According to r2SCAN meta-GGA, Cu3AsS3Se in Cm has a cell parameter a of 7.571 Å, a cell length b of 7.508 Å, a cell length c of 6.506 Å, a density ρ of 4.845 g/cm³ and an average nearest-neighbour interatomic distance of 2.284 Å.
According to r2SCAN+rVV10, PtS2O6F2 in P-3 has a cell parameter a of 4.974 Å, a cell length c of 6.893 Å, a density ρ of 4.421 g/cm³ and an average nearest-neighbour interatomic distance of 1.542 Å.
At the r2SCAN meta-GGA level, Zr8Pt4Zn3Hg in Immm (+3% biaxial strain in the (001) plane) shows a cell parameter a of 6.565 Å, a cell length b of 8.222 Å, a cell length c of 11.37 Å, a density ρ of 10.32 g/cm³, an average nearest-neighbour interatomic distance of 2.817 Å and a shortest Pt–X distance (X in the first shell) of 2.739 Å.
At the DFT (PBEsol) level, CoPd2Ni2 in I4mm shows a cell parameter a of 2.621 Å, a cell length c of 17.77 Å, a density ρ of 10.59 g/cm³ and an average nearest-neighbour interatomic distance of 2.524 Å.
According to r2SCAN meta-GGA, Sc2NiC4 in Ibam has a cell parameter a of 7.292 Å, a cell length b of 8.948 Å, a cell length c of 4.792 Å, a density ρ of 4.178 g/cm³ and an average nearest-neighbour interatomic distance of 1.669 Å.
At the HSE06 hybrid DFT level, GaAl5P5As in P3m1 shows a cell parameter a of 3.891 Å, a cell length c of 19.06 Å, a density ρ of 2.886 g/cm³, an average nearest-neighbour interatomic distance of 2.373 Å, a shortest Ga–X distance (X in the first shell) of 2.377 Å and a distance from Ga to its farthest first-shell neighbor of 2.452 Å.
At the r2SCAN meta-GGA level, Sn5Pb3Si2 in Imm2 shows a cell parameter a of 4.521 Å, a cell length b of 4.562 Å, a cell length c of 32.70 Å, a density ρ of 6.262 g/cm³, an average nearest-neighbour interatomic distance of 2.754 Å and a shortest Si–X distance (X in the first shell) of 2.676 Å.
At the r2SCAN meta-GGA level, YScTi2V2Ir4 in C222 (-1.5% biaxial strain in the (001) plane) shows a cell parameter a of 5.831 Å, a cell length b of 10.18 Å, a cell length c of 6.030 Å, a density ρ of 10.21 g/cm³, an average nearest-neighbour interatomic distance of 2.602 Å and a shortest V–X distance (X in the first shell) of 2.456 Å.
At the r2SCAN meta-GGA level, CuHg2InS4 in Pmn21 shows a cell parameter a of 8.024 Å, a cell length b of 7.057 Å, a cell length c of 6.650 Å, a density ρ of 6.243 g/cm³ and an average nearest-neighbour interatomic distance of 2.390 Å.
At the r2SCAN meta-GGA level, La4Ga2O in I4/mmm shows a cell parameter a of 4.865 Å, a cell length c of 16.45 Å, a density ρ of 6.065 g/cm³ and an average nearest-neighbour interatomic distance of 2.763 Å.
At the r2SCAN meta-GGA level, Sc2FeAlC in P4/mmm (at 9 GPa) shows a cell parameter a of 4.438 Å, a cell length c of 3.592 Å, a density ρ of 4.337 g/cm³, an average nearest-neighbour interatomic distance of 2.177 Å, a shortest Fe–X distance (X in the first shell) of 1.796 Å and a distance from Fe to its farthest first-shell neighbor of 1.796 Å.
According to HSE06 hybrid DFT, RuAgF6 in R-3 (+1.2% uniaxial strain along [0001]) has a cell parameter a of 5.549 Å, a cell length c of 15.39 Å, a density ρ of 3.919 g/cm³, an average nearest-neighbour interatomic distance of 1.938 Å, a shortest F–X distance (X in the first shell) of 1.863 Å and a distance from F to its farthest first-shell neighbor of 1.863 Å.